Simulation summary

Q: What does r2SCAN meta-GGA give for the neutral arsenic vacancy (site 3 of 4) in In₃Al₄As₄Sb₃ (space group P1, triclinic) (42-atom cell)?
A: The average outward relaxation of the first-neighbor shell around the defect is -0.361 angstrom and the maximum displacement of a host atom from its unrelaxed position is 0.411 angstrom.

Q: What does PET-OMAD-S (machine-learned potential) give for Sr₆Se₂TeS₃ (space group Cm, monoclinic)?
A: The E_form is -2.06 eV/atom.